| compound | space group | system | functional | remark | result |
|---|---|---|---|---|---|
| Ag2FeInO4 | C2/m | - | MACE-MPA-0 (machine-learned potential) | - | elastic Debye temperature 327.1 K |
| LiHfPtAl | F-43m | - | evGW@r2SCAN | - | computed smallest direct gap 2.591 eV |
| Sr2GaO4 | I4/mmm | - | rMS-RPBEl | doubtful: the average over energy may be far from the value at the Fermi level itself, and can even change the other way | density of states within about 0.2 eV of the Fermi level 1.329 states/eV per atom |
| CrIr5 | Cmmm | - | PBEsol+DMFT | - | largest lasting moment of a d shell in the paramagnet 0.837 μB; largest instantaneous moment of a d shell 2.203 μB; mass enhancement of the quasiparticles 1.339 |
| Cs2Na3LiBiAs | Pm | - | HSE06 | doubtful: two programs disagree under PBEsol; without LO-TO splitting | top optical phonon 277 cm-1 |
| AlB2P2As | Imm2 | biaxial ε∥ = +0.5%, (100) plane | PBEsol | without LO-TO splitting | top optical phonon 686 cm-1 |
| Co2Si3 | P-3m1 | - | PBEsol | - | volume 11.6 Å³/atom |
| B2AsN | P-4m2 | +1.5% biaxial strain in the (001) plane | LDA | - | volume 9.5 Å³/atom |
| BaMgIn3 | I-4m2 | biaxial ε∥ = +1%, (001) plane | SevenNet-0 (machine-learned potential) | without LO-TO splitting | top optical phonon 166 cm-1 |
| β-NaFeO2-type zinc germanium nitride | - | biaxial ε∥ = +0.75%, (001) plane | PBEsol | - | energy relative to the unstrained cell 1.548 meV/atom; mean in-plane stress, positive in tension 2.888 GPa |
| Cr3Co4Zn | R-3m | - | PBEsol | - | net moment 1.00 μB/atom |
| MgCd2ZnSe4 | Pm | under 0.5 GPa pressure | GW (G0W0@r2SCAN) | - | computed smallest direct gap 2.342 eV |
| Ni9FeSn2 | Immm | - | rVV10 | - | net moment 0.37 μB/atom |
| Ba6Se3TeS2 | C2/m | biaxial ε∥ = -1%, (001) plane | r2SCAN | - | longest distance from Se to its first shell of neighbours 3.344 Å; strain normal to the (001) plane 0.634 % |
| Fe2CrCSn | P4/mmm | - | PBEsol | without LO-TO splitting | top optical phonon 644 cm-1 |
| CdWN2 | P63mc | - | PBEsol | - | lowest optical phonon at the zone centre (negative if imaginary) 32.33 cm⁻¹ |